Simulation summary

With r2SCAN+rVV10, we obtain for a shorted capacitor of wurtzite Al0.67Sc0.33N (0001) between Ti-ended TiN(111) electrodes (10 cation planes thick, ordered alloy with zigzag chains of the rarer cation, rock-salt TiN strained to fit the film, abrupt single-domain model, planes counted from the interface that the polarization points away from) (remark: not checked against measurements; the electrode is strained by up to 5.6%) a density of states at the Fermi level in cation plane 7 of 0.00019 per eV per cation, a density of states at the Fermi level in cation plane 8 of 0.00098 per eV per cation, a density of states at the Fermi level in cation plane 9 of 0.0069 per eV per cation and a density of states at the Fermi level in cation plane 10 of 0.023 per eV per cation. Calculations on an O atom (of a hydroxyl; neighbours Zn at 2.01 Å (which has 5 O), Zn at 2.05 Å (4 O), Zn at 2.12 Å (5 O); H at 0.976 Å; 0.98 Å from the defect) at an O vacancy holding two H (charge +2; as one H on metal and a hydroxyl; the missing O was bonded to 4 Zn; nearest metals Zn at 2.0 Å, Zn at 2.3 Å, Zn at 2.3 Å, Zn at 2.3 Å and Zn at 3.5 Å) in amorphous In-Ga-Zn oxide (In:Ga:Zn = 1:1:4) with LAK ΔSCF on r2SCAN geometries (remark: a learned potential made the glass; without the cell's charged background, about 0.2 eV higher per unit of positive charge) yield a core-level O 1s binding-energy shift (relative to its element's mean in the defect-free film) of 1.82 eV. With optB88-vdW//r2SCAN+rVV10, we obtain for tetrakis(dimethylamido)molybdenum adsorbed on a full inhibitor layer of bis(dimethylamino)dimethylsilane (bound by SiMe2(NMe2)2 → SiC4H12N* + C2H6N*; 1.1 per nm²), less one molecule per cell, on clean TiN (100) facet (1.78 nm² supercell) (remark: not checked against measurements) a molecular adsorption energy (negative if bound) of -2.91 eV. Calculations on Ta45Si30N25 (amorphous) (static configuration from a melt quench) with r2SCAN + Kubo-Greenwood on PBEsol geometries (remark: this method missed its lab check on glasses; a learned potential made the glass) yield a residual resistivity of 228 μΩ cm. Calculations on a lead-for-tungsten substitution (Pb_W) in 2H-tungsten(IV) selenide with DD-RSH-CAM (remark: spin-orbit coupling matters here, and is left out; a charge may not be stable) yield a transition level above valence band (+1/0) of 0.04 eV and a transition level below conduction band (+1/0) of 1.47 eV. Calculations on a Zn atom (bonded to 4 O; 3.88 Å from the defect) at an O vacancy (charge 0; the missing O was bonded to 1 Ga and 2 Zn; nearest metals Ga at 1.5 Å, Zn at 1.5 Å, Zn at 2.2 Å, Ga at 3.2 Å and Ga at 3.6 Å) in amorphous InGaZnO4 (a-InGaZnO4) with HSE06 on r2SCAN geometries (remark: such values missed their lab check; a learned potential made the glass) yield a quadrupole coupling C_Q of ⁶⁷Zn of 32.2 MHz. Calculations on bond cleavage in gaseous SiHF⁻ yielding SiF⁻ and a neutral H atom with ωB97M-V//ωB97X-D3(BJ) (remark: not checked against measurements) yield a dissociation energy at 0 K of 3.06 eV. With r2SCAN-D4//ωB97X-D3(BJ), we obtain for gaseous AsMe (name: methylarsenic) (remark: not checked against measurements) a vertical ionization energy of 8.81 eV, a vertical electron affinity of 0.62 eV, an adiabatic electron affinity of 0.69 eV and an anion vertical detachment energy of 0.69 eV. With HSE06-D3(BJ)//r2SCAN+rVV10, we obtain for the reaction O-H* + Mo(PhEt)2 → O-Mo(PhEt)(PhEt·H)* (Mo(PhEt)2 = bis(ethylbenzene)molybdenum) at a full inhibitor layer of trimethoxy(propyl)silane (bound by Si(nPr)(OMe)3 + H* → SiC5H13O2* + CH4O; 2.8 per nm²), less one molecule per cell, on amorphous SiO2 film surface with an areal OH density of 4.1/nm² (1.45 nm² supercell) (remark: not checked against measurements; an unconfirmed saddle; one patch of a glass that a learned potential made; the slab has a lower form) a transition-state energy (relative to the separated reactants) of 0.93 eV, an activation barrier (from the adsorbed state) of 1.86 eV and a shift of the transition-state energy by the inhibitor (inhibited less uninhibited surface, each at its best site) of 1.02 eV. Calculations on Mg-substituted polar orthorhombic HfO2 with Mg on 6.25% of cation sites and 3.12% of the O sites vacant to compensate it (stress-free, one Hf30Mg2O62 SQS, most favourable unconstrained ferroelectric reversal path identified in a cell of 32 f.u.) with r²SCAN (remark: not checked against measurements) yield a switching barrier of 39.3 meV per formula unit. Calculations on an M-phase (P21/c) Hf0.5Zr0.5O2 (100) film with 5 layers of metal ions and vacuum on both sides (interleaved Hf and Zr atomic planes, adsorbate-free) with PBEsol on r2SCAN+rVV10 geometries (remark: not checked against measurements) yield a surface energy (mean of both faces) of 1.92 J/m2, an energy relative to the bulk monoclinic (P21/c) phase of 658.1 meV per cation and a magnitude of the difference between its faces' vacuum levels of 0.19 eV. Calculations on the decomposition of surface-bound AlHF2 to surface-bound AlF2 and hydrogen adatom on Ir(111) with rev-vdW-DF2 (remark: this method missed its lab check; no saddle was found on the path) yield an energy of the proposed path's top relative to the gas-phase reactant of -2.39 eV. Calculations on aqueous [Hg(C3H4N2)(H2O)5]²⁺ (distorted octahedral, singlet, ligand bound by 1 ring N, protonated at ring N; ligand, in any protonation state: pyrazole) with ωB97M-V/SMD//B3LYP-D4 with no outer waters yield a HOMO energy of -10.084 eV, a LUMO energy (may be a diffuse state) of -0.085 eV, a continuum solvation energy of -819.4 kJ/mol and a dipole moment (about the center of mass) of 6.94 D. With r2SCAN+rVV10, we obtain for a gain peak (mostly the O-H stretch of weakly hydrogen-bonded OH bonded to two Hf) in the infrared difference spectrum (after less before, reacting groups only, field normal to the surface, 20 cm-1 line width) of the step O-H* + HfCl4 → O-HfCl3* + HCl on hydroxylated monoclinic HfO2(001), with 7.6 bridging OH per nm² (1.1 nm² cell) (remark: such values missed their lab check in r2SCAN+rVV10; the product may have lower forms) a harmonic wavenumber of 3746 cm-1. With RPBE, we obtain for the Σ19 (532)[-111] symmetric tilt grain boundary in fcc Cu (remark: not checked against measurements) a work of separation of 1.90 J/m². Calculations on an O atom (bonded to 3 Ga; 2.68 Å from the defect) at interstitial H (charge -1; as H on metal; nearest metals Ga at 1.6 Å, Ga at 1.7 Å, Ga at 2.9 Å, Ga at 3.1 Å and Ga at 3.2 Å) in amorphous In-Ga-Zn-O (In:Ga:Zn = 1:4:1) with r²SCAN (remark: such values missed their lab check; a learned potential made the glass; usually not the lowest form at this charge) yield a quadrupole coupling C_Q of ¹⁷O of 4.89 MHz and a field-gradient asymmetry η of 0.10.